crystal, symmetry, system, method, remark, result
ordered Sn0.5Si0.5C3, I-4, -, PBEsol, -, average volume per atom 9 A^3/atom
WRh4Pt4, I4/mmm, -, MACE-MPA-0 (machine-learned potential), -, K_0 264 GPa
CaPtH4 (100), Immm, 11.6 Å slab, HSE06, -, surface energy 0.5 J/m2
Ag9Cu3Sn4, Pm, "Ge substituting for Sn (site 4 of 4), 1 in 8", PBEsol, -, density of states N(E) averaged over approximately E_F ± 0.4 eV 0.287 states/eV per atom
ordered Sn0.0625Ge0.875Si0.0625, R3m, "neutral hydrogen at an interstitial site, relative to the pure elements, supercell of 48 atoms", WC, doubtful: it includes the strain energy of another functional's geometry, formation energy E_f 1.4 eV
AlGeP (11-20), P3m1, 7.8 Å slab, HSEsol, -, electron affinity (EA) 4.4 eV
PdGa5, I4/mcm, "substitutional gold on the palladium site, substitution level 1/4", LDA, doubtful: it includes the strain energy of another functional's geometry, substitutional energy 1.2 eV
Pd5Ni (10-10), R32, 5.4 Å slab, PBEsol, -, surface energy 2.0 J/m2
BaAg3Te3, R-3, -, vdW-DF2, -, density of states N(E) averaged over approximately E_F ± 0.4 eV 0.605 states/eV per atom
lonsdaleite germanium, -, "ruthenium at a substitutional site, substitution level 1/48", HSE06, doubtful: it includes the strain energy of another functional's geometry, substitutional energy 1.2 eV
ordered MoS0.5SeTe0.5, P-6m2, -, optB88-vdW, -, calculated highest occupied to lowest unoccupied eigenvalue gap 0.150 eV
Pt2PdB, Cmcm, "(110) surface, 9.7 Å film", mBEEF, doubtful: it includes the strain energy of another functional's geometry, surface energy 1.6 J/m2
HfTi3CN2, P1, -, r²SCAN, -, average distance between Ti and its 4 nearest neighbours 2.134 Å
LiScPdSn, F-43m, "neutral vacancy on the tin sublattice, relative to the pure elements, supercell of 32 atoms", LDA, -, formation energy E_f 4.1 eV
niobium gallium carbide MAX phase, P63/mmc, "substitutional molybdenum on the niobium site, substitution level 1/16", SevenNet-l3i5 (machine-learned potential), -, substitutional energy 0.7 eV
Y2GeAs, Cmcm, "(001) surface, 7.9 Å film", PBEsol, -, WF 3.4 eV